First-principles data

cubic TiC, DFT-r2SCAN optimised crystal structure | HSE06 + Boltzmann transport with a constant relaxation time (remark: the same calculation in r2SCAN missed its lab check on Hall coefficients for a constant mean free path; the mean Hall coefficient's sign depends on the scattering that is assumed) | low-field ordinary Hall constant at 295 K (positive if hole-like) -1.56 ×10⁻¹⁰ m³/C
clean TiN(100) surface, tricarbonyl(1,3-cyclohexadiene)ruthenium adsorbed, supercell area of 1.16 nm² | r2SCAN+rVV10 | shift in the slab cell's dipole moment caused by adsorption (positive end towards vacuum counted as positive) -0.19 e Å | work function change upon adsorption 0.28 eV | ΔE_ZPE of adsorption 0.00 eV | ΔS_ads (harmonic, 250 °C, 1 bar) -237 J/(mol K)
Si(100)-(2×1), with one F on each dimer atom, C atom (in CH3; bonded to 3 H, and to Si of the surface) of reacted AlMe3 (split into C2H6AlF (with F from the slab, on F) and CH3 (on Si)), coverage 0.85 per nm² | HSE06 ΔSCF on r2SCAN+rVV10 geometries (remark: its lab check passed, but had no case like this; other products may be lower) | E_B(C 1s) (adsorbate-free surface E_vac = 0, calibrated to one experimental line) 290.01 eV
amorphous Si3N4 surface with 4.3 NH2 nm⁻² and 4.3 NH nm⁻², reaction N-H* + MoO2Cl2 → N-MoO2Cl* + HCl at a full inhibitor layer of benzotriazole (bound by benzotriazole + NH2* → C6H4N3* + NH3; 3.4 per nm²), supercell area 1.16 nm², p_gas = 10 Pa | transition-state theory on r2SCAN+rVV10 (remark: not checked against measurements; a higher saddle may lie on the way; an unconfirmed saddle; its edge-sharing tetrahedra may be unusually reactive; one patch of a glass that a learned potential made; the slab has a lower form; with estimated vibrations) | log10(ν / s⁻¹) of the reaction out of the adsorbed state at 400 °C 13.2 | log10 of the first-order rate constant for reaction of the adsorbed species, in s⁻¹, at 400 °C -0.1
non-crystalline Al2O3 with 7.2 surface OH groups per square nanometer, reaction MoCl5 → MoCl4* + Cl* at a full inhibitor layer of CF3C2H4SH (bound by CF3C2H4SH + OH* → C3H4SF3* + H2O; 2.7 per nm²), less one molecule per cell,, supercell area 1.11 nm², p_gas = 10 Pa | transition-state theory on r2SCAN+rVV10 (remark: not checked against measurements; from a constrained structure, not a true saddle; one patch of a glass that a learned potential made; the slab has a lower form; with estimated vibrations) | log10(ν / s⁻¹) of the reaction out of the adsorbed state at 400 °C 13.2 | log10 of the first-order rate constant for reaction of the adsorbed species, in s⁻¹, at 400 °C 2.7
the reaction CH3OH* → CH3O* + H* on Ru/Si-terminated CsCl-type RuSi(110) | rev-vdW-DF2 | r(O···H) of the scissile bond in the transition structure 1.31 Å | ν‡ (magnitude of the imaginary frequency, fixed slab) 1225 cm-1 | net atomic Bader charges summed over the adsorbate in the transition state -0.43 e | zero-point energy correction to the forward activation energy -0.20 eV
P21/c monoclinic phase of HfO2 with Ce dopants occupying 6.25% of cation sites, on a (001) polar-phase template at -3% epitaxial strain, in its own energetically favored orientation, one Hf30Ce2O64 quasirandom configuration | GGA-PBEsol (remark: not checked against measurements) | total energy relative to the ferroelectric orthorhombic (Pca2_1) film -34.0 meV per formula unit
cubic Sc2O3 in Ia-3, interstitial H | r2SCAN with HSE06 band edges (remark: a lower state may be missing) | max. stable charge state q 1 e | lowest thermodynamically stable charge state -1 e
the aqueous cleavage of the Si-N bond of SiH3-NHSiH3 (a cluster model of hydrogen-rich nitride or polysilazane) by acid hydrolysis with H3O⁺, 3 further explicit waters, etchant at 1 mol/L, associative path | ωB97M-V/SMD//B3LYP-D4 (remark: this method missed its lab check) | electronic energy of the pre-reaction complex with respect to the separated reactants -25.2 kJ mol⁻¹ | electronic energy ΔE of the addition intermediate referenced to the free reactants -57.5 kJ mol⁻¹ | ΔE_el(separated reactants → product complex) -85.0 kJ mol⁻¹
gas-phase reaction SiEt(NMe2)3 → SiH(NMe2)3 + C2H4 | r2SCAN-D4//PBE0-D3(BJ) (remark: not checked against measurements) | enthalpy of reaction at 298 K 132.6 kJ mol⁻¹
the aqueous reaction HF + H14Si9 (SMILES [SiH2]1[SiH]2[SiH2][SiH]3[SiH2][SiH]1[SiH2][SiH]3[SiH2]2) → H15FSi9 (SMILES F[SiH]1[SiH2][SiH]2[SiH2][SiH2][SiH2][SiH]([SiH2]1)[SiH2]2), undissociated molecules at 1 mol/L in pure water, no explicit solvent | PBE0-D3(BJ)/SMD//B3LYP-D4 (remark: checked against only a few measurements; the continuum hydrates HF too weakly) | G(products) − G(reactants) at 25 °C -53.1 kJ mol⁻¹
pristine Cu(111), tetrakis(dimethylamido)hafnium adsorbed on a full inhibitor layer of benzenethiol (bound by PhSH → C6H5S* + ½ H2; 5.4 per nm²), supercell area of 1.48 nm² | transition-state theory on optB88-vdW//r2SCAN+rVV10 (remark: not checked against measurements; with estimated vibrations) | base-10 logarithm of the rate constant for desorption of the intact molecule in s⁻¹ at 150 °C 9.8 | base-10 logarithm of the rate constant for desorption of the intact molecule in s⁻¹ at 250 °C 11.6 | base-10 logarithm of the rate constant for desorption of the intact molecule in s⁻¹ at 350 °C 12.8